crystal; symmetry; system; functional; remark; E_form [eV]
Ge3Si5; Amm2, no. 38; neutral interstitial copper atom, in-plane biaxial strain of +1%, (100) orientation (pseudocubic {110}), 32-atom simulation cell, Ge-rich growth conditions; AM05; doubtful: it includes the strain energy of another functional's geometry; 1.29
AuInO2; R-3m; neutral O vacancy, 28-atom cell, from the pure elements; MACE-MPA-0 (machine-learned potential); -; 2.90
Hf2ZrMoPb2; C2/m, no. 12; neutral vacancy on the zirconium sublattice, 36-atom supercell, referenced to the pure elements; PET-OMat-S (machine-learned potential); -; 2.07
AgI; I-4m2, no. 119; neutral interstitial lithium atom, (001) biaxial strain ε = +3%, 32-atom cell, Ag-rich limit; DFT (PBE); -; -0.29
AlTaO4; Pbcn, no. 60; neutral tantalum antisite on the aluminum site, 48-atom supercell, referenced to the pure elements; DFT (r2SCAN); doubtful; 3.77
Cs2RbAgF6; Fm-3m, no. 225; neutral vacancy on the silver sublattice, 40-atom supercell, referenced to the pure elements; DFT (LDA); doubtful: it includes the strain energy of another functional's geometry; 4.80
LaPdGa3; I-4m2, no. 119; neutral vacancy on the lanthanum sublattice, 25-atom supercell, referenced to the pure elements; DFT (LDA); -; 4.37
silver subfluoride (Ag2F); -; neutral interstitial silver, Ag-rich limit, 27-atom supercell; PBEsol+D3(BJ); doubtful: it includes the strain energy of another functional's geometry; 2.40
HfSiC2; R3m, no. 160; neutral interstitial hydrogen atom, 28-atom supercell, referenced to the pure elements; DFT (PBEsol); -; 0.58
Sn2GeSi5; R3m, no. 160; neutral vacancy on the silicon sublattice (next to 4 Sn), 32-atom supercell, referenced to the pure elements; DFT (PBE); doubtful: it includes the strain energy of another functional's geometry; 0.65
TiNbAl6; C2/m, no. 12; neutral interstitial hydrogen atom, 24-atom supercell, referenced to the pure elements; PET-MAD-S 1.6 (machine-learned potential); -; 0.47
Mg3Zn2O5; R-3m, no. 166; neutral vacancy on the zinc sublattice, 40-atom supercell, referenced to the pure elements; DFT (PBEsol); -; 5.40
alpha-MoB2; P6/mmm, no. 191; neutral vacancy on the boron sublattice, B-rich limit, 24-atom supercell; DFT (r2SCAN); -; -0.42
NbMo3S4Se4; Pm, no. 6; neutral niobium antisite on the molybdenum site (next to 3 S and 3 Se), 24-atom supercell, referenced to the pure elements; optB88-vdW; doubtful: it includes the strain energy of another functional's geometry; -0.46
La3LuO6; Cm, no. 8; neutral vacancy on the oxygen sublattice (site 5 of 6), 30-atom supercell, referenced to the pure elements; DFT (r2SCAN); doubtful: it includes the strain energy of another functional's geometry; 6.88
TaNbAl6; Cmmm; neutral Nb-on-Ta antisite, under -0.75% of biaxial strain in the (010) plane ({001} on the underlying tetragonal axes), 32-atom cell, from the pure elements; DFT (PBEsol); -; -0.44
W2Cr2CN; P4mm, no. 99; neutral carbon antisite on the nitrogen site, 24-atom supercell, referenced to the pure elements; MACE-MPA-0 (machine-learned potential); -; 0.15
In3GaSe3S; P3m1, no. 156; neutral selenium antisite on the sulfur site, 32-atom supercell, referenced to the pure elements; PBE+D3(BJ); -; 0.25
Ba2ZrNbO6; Fm-3m; neutral O vacancy, 30-atom cell, from the pure elements; DFT (PBE); -; 6.32
RuRhAl; I4mm; neutral Rh vacancy, 27-atom cell, from the pure elements; DFT (PBE); -; 1.73
Li2PdH4; I4/mmm; neutral Pd-on-Li antisite, 28-atom cell, from the pure elements; DFT (PBEsol); -; 1.92
rock-salt ScAs; Fm-3m, no. 225; neutral scandium antisite on the arsenic site, As-rich limit, 32-atom supercell; DFT (r2SCAN); doubtful: it includes the strain energy of another functional's geometry; 8.91
NbWS3Te; P3m1, no. 156; neutral interstitial copper atom, 24-atom supercell, referenced to the pure elements; PBE+D3(BJ); -; 0.90
BiCu; P63/mmc, no. 194; neutral copper antisite on the bismuth site, Bi-rich limit, 32-atom supercell; DFT (PBEsol); doubtful: it includes the strain energy of another functional's geometry; 0.83
Cu2Al3; P-3m1; neutral C interstitial, 30-atom cell, Al-rich; DFT (PBE); -; 2.08
L11 NiCu; -; neutral interstitial hydrogen atom, Cu-rich limit, 32-atom supercell; DFT (r2SCAN); doubtful: the cells may be in different spin or electronic states, so their differences needn't come from the stated change; -0.10
SiGe5N8; Pm, no. 6; neutral interstitial hydrogen atom, 28-atom supercell, referenced to the pure elements; revPBE+D3(BJ); doubtful: it includes the strain energy of another functional's geometry; 2.23
Pb2ZrTiO6; Pmm2, no. 25; neutral vacancy on the oxygen sublattice (next to 1 Ti and 1 Zr), 30-atom supercell, referenced to the pure elements; DFT (PBE); -; 4.94
wurtzite CdS; P63mc, no. 186; neutral vacancy on the cadmium sublattice, Cd-rich limit, 36-atom supercell; DFT (LDA); doubtful: it includes the strain energy of another functional's geometry; 4.33
WMoN2; Pmm2; neutral Mo-on-W antisite, 32-atom cell, from the pure elements; DFT (r2SCAN); doubtful: it includes the strain energy of another functional's geometry; -0.51
Ti5CN4; R-3m; neutral N vacancy (site 2 of 2), 40-atom cell, from the pure elements; DFT (PBEsol); -; 2.84
InGaPAs; R3m; neutral P vacancy, 28-atom cell, from the pure elements; AM05; doubtful: it includes the strain energy of another functional's geometry; 2.62